{"formula": "bare Cu(111) versus AlN(0001), with NH2 on three in four of the top Al atoms and NH3 on the rest", "case": "initial uptake of HfCl4 after the inhibitor acetylacetone (enol) (100 Pa; a full layer wherever it stays), precursor at 10 Pa", "xc": "transition-state theory on rev-vdW-DF2//r2SCAN+rVV10 (no better than guessing on published processes)", "remark": "this method missed its lab check on sticking probabilities; first steps on ideal surfaces, not a film's selectivity; the limits are for a further step that takes 1 s or no time; this approach missed its lab check on selectivity; uptake on Cu(111) may be too high", "lower bound on the uptake rate on Cu(111) relative to that on AlN at 150 °C, as log10": -8.0, "lower bound on the uptake rate on Cu(111) relative to that on AlN at 250 °C, as log10": -8.6, "lower bound on the uptake rate on Cu(111) relative to that on AlN at 350 °C, as log10": -8.9, "upper limit of log10(R_Cu(111)/R_AlN) for uptake at 150 °C": 0.8, "upper limit of log10(R_Cu(111)/R_AlN) for uptake at 250 °C": 1.6, "upper limit of log10(R_Cu(111)/R_AlN) for uptake at 350 °C": 2.1}